| Formula | Symmetry | Method | Remark | Energy of mixing from ZrWSi4 and TaWSi4 in the F222 structure [meV/atom] |
|---|---|---|---|---|
| W<sub>2</sub>TaZrSi<sub>8</sub> | C222, orthorhombic | SCAN | doubtful: it includes the strain energy of another functional's geometry | 1.816 |